First-principles data

- low-density a-InGaZnO4 (ρ = 4.75 g/cm³), O atom (bonded to 1 In and 2 Zn at 1.89 to 2.03 Å), defect-free, quenched sample 7: HSE06 on r2SCAN geometries (remark: such values missed their lab check; a learned potential made the glass) C_Q (e²qQ/h) of ¹⁷O 5.73 MHz
- an extra O atom in amorphous TaC, mean over cells, without zero-point energy: DFT-r2SCAN (remark: not checked against measurements; for H in metallic glasses such barriers are mostly above the measured ones; a learned potential made the glass) per-atom activation energy of the permeation coefficient with spin-triplet O2 gas as the reference -0.51 eV
- NbSi2 in P6222, hexagonal, freestanding [10-10]-oriented nanowire, 0.45 nm in diameter,, 9 atoms per repeat, as Nb3Si6: PBEsol + non-self-consistent spin-orbit coupling on rescaled r2SCAN geometries (remark: partly reconstructed from the ideal cut) electronic density of states at the Fermi energy, N(EF) 0.482 states/(eV atom)
- bare (100) face of TiN, MoO2Cl2 adsorbed on a full inhibitor layer of ethanethiol (bound by EtSH → C2H5S* + ½ H2; 5.0 per nm²), less one molecule per cell,, 1.78 nm² cell, gas at 10 Pa: transition-state theory on optB88-vdW//r2SCAN+rVV10 (remark: not checked against measurements; its electronic state is in doubt; the inhibitors move aside, over an unknown barrier; with estimated vibrations) log10 of the equilibrium fractional coverage by the intact molecule at 400 °C, ignoring reactions 0.0